First-principles data

r2SCAN+rVV10 predicts that Al-doped polar orthorhombic ZrO<sub>2</sub> (Pca2₁) with Al on 6.25% of cation sites and charge-compensating vacancies on 1.56% of O sites (stress-free cell, one SQS of composition Zr<sub>30</sub>Al<sub>2</sub>O<sub>63</sub>, uniform +P to -P reversal, polar ↔ spacer layers) (remark: this method missed its lab check; real films switch at far lower fields) has an intrinsic coercive field from the path's steepest slope (forward) of 4.8 MV/cm and an intrinsic coercive field from the path's steepest slope (backward) of 2.6 MV/cm.

RPBE-D3//r2SCAN+rVV10 gives HNEt2 adsorbed on α-cristobalite SiO2(101) with 2.4 OSiMe3 and 2.4 OH per nm² (undissociated, 0.61 molecules/nm²) (remark: not checked against measurements; distant slab atoms move, so it may depend on the cell's size; one of several forms of this termination) an adsorption energy (negative if bound) of -0.75 eV.

r2SCAN on r2SCAN+rVV10 geometries predicts that a surface Hf atom (bonded to 5 F and 2 O, and to N of the adsorbate; 1.0 Å below the adsorbate-free surface's top heavy atom) beside intact adsorbed Hf(NMe2)4 on surface-fluorinated (-111)-oriented monoclinic HfO<sub>2</sub> (fluorine areal density 18.3 nm⁻²) (adsorbate coverage of 0.76 per nm²) (remark: the surface is metastable, as it has a lower form; a bond of the surface opens) has a Bader charge of Hf (ground state) of 2.71 e.

DFT-r2SCAN predicts that diffusion of the As interstitial or interstitialcy along the Σ5 (310)[001] symmetric tilt grain boundary in diamond-cubic Si (charge 0) (remark: not checked against measurements) has a segregation energy from the same defect in bulk Si (negative if bound) of -1.54 eV.

DFT-HSE06 gives a vacancy of Zn in InGaZnO4 [P2/m] (Ga and Zn ordered in rows, charge -1, spin 1/2, about Cs symmetry, nucleus: Zn with 4 O at 1.96 to 2.02 Å, 4.39 Å from the atom with the most spin) (remark: this charge is never the stable one; the isotropic part lacks core polarization) an isotropic ⁶⁷Zn hyperfine coupling a of -2.39 MHz and an axial ⁶⁷Zn hyperfine coupling b (A∥ = a + 2b) of 0.34 MHz.

r2SCAN-D4//ωB97X-D3(BJ) gives the gas-phase electron-impact dissociative ionization e + SiHF → SiH⁺ + F + 2e (remark: not checked against measurements) a thermochemical threshold energy at 0 K of 14.26 eV.

transition-state theory on optB88-vdW//r2SCAN+rVV10 predicts that the reaction HfCpCl3 → C5H4Cl3Hf* + H* (by C-H scission; HfCpCl3 = trichloro(cyclopentadienyl)hafnium) at a full inhibitor layer of bis(dimethylamino)dimethylsilane (bound by SiMe2(NMe2)2 → SiC6H17N2* + ½ H2; 1.9 per nm²) on bare Ru(0001) (1.57 nm² cell, gas at 10 Pa) (remark: not checked against measurements; assumes that the H is carried off; the inhibitors move aside, over an unknown barrier; with estimated vibrations) has a log10 of the net rate per site in s⁻¹, ignoring competing reactions (150 °C) of -10.5, a log10 of the net rate per site in s⁻¹, ignoring competing reactions (250 °C) of -8.9 and a log10 of the net rate per site in s⁻¹, ignoring competing reactions (350 °C) of -7.7.

transition-state theory on optB88-vdW//r2SCAN+rVV10 predicts that the reaction MoCl5 → MoCl5* (between the inhibitors) at a full inhibitor layer of butylamine (bound by BuNH2 → C4H10N* + ½ H2; 6.1 per nm²), less one molecule per cell, on bare W(110) (1.48 nm² cell, gas at 10 Pa) (remark: not checked against measurements; from a constrained structure, not a true saddle; the adsorbed precursor is ionized, so this holds only at about one per cell; the top may be a constrained point on the way into the layer; with estimated vibrations) has a log10 of the rate constant of the reaction from the adsorbed state in s⁻¹ (400 °C) of 5.4.